Calculated properties

gaseous HfI3⁻, singlet, anion of: hafnium triiodide by ωB97X-D3(BJ) (remark: a ground state's spin is unsure) → shortest centre–ligand Hf–I bond distance 2.708 Å, center-to-ligand d_max(Hf–I) 2.740 Å, θ_min(I–Hf–I) 103 °, widest angle at hafnium between two Hf–I bonds 129 °
gaseous HfI4⁺, doublet, cation of: hafnium tetraiodide by ωB97X-D3(BJ) → shortest centre–ligand Hf–I bond distance 2.596 Å, center-to-ligand d_max(Hf–I) 2.700 Å, θ_min(I–Hf–I) 74 °, widest angle at hafnium between two Hf–I bonds 116 °